Computed values

crystal, symmetry, system, measured, theory, remark, result
V7Rh, I4/mmm, "(100) surface, 6.3 Å film", -, DFT-r2SCAN, -, average nearest-neighbor distance 2.508 Å; film thickness measured between the outermost atomic centers 4.189 Å; closest atom–atom distance 2.466 Å
Cd2BeMgTe4, "P1, #1", "P_Te (site 1 of 4), 1 of 16 replaced", -, DFT-r2SCAN, -, energy of substitution 1.67 eV
Al3As2Sb, "P6_3mc, #186", -, -, WC, -, directional harmonic mean hole mass ⟨1/mh*⟩⁻¹ 0.246 m_e
Ga3Al4N7, Cm, "Zn substituting for Ga (site 1 of 3), 1 in 6", -, DFT (LDA), doubtful: it includes the strain energy of another functional's geometry, energy of substitution 2.65 eV
(10-11) ilmenite zinc metastannate surface, -, thickness t = 4.4 Å, -, DFT-HSE06, -, average nearest-neighbor distance 1.924 Å; film thickness measured between the outermost atomic centers 4.373 Å; closest atom–atom distance 1.875 Å
zircon (ZrSiO4), -, -, "band gap = 6.5 eV (body-centred tetragonal, approximate experimental value)", WC, -, calculated largest energy gap near the Fermi level 4.459 eV; calculated occupied-unoccupied gap 4.459 eV
Ag2TeO3 (silver tellurite), "P2_1/c, #14", "(001) slab, thickness t = 7.2 Å", -, DFT-HSE06, -, ionization potential (IP) 5.64 eV
Y8C3Se4O, R-3m, "neutral Se vacancy (site 2 of 2), 32-atom cell, from the pure elements", -, PET-OMAD-S (machine-learned potential), -, formation energy 4.10 eV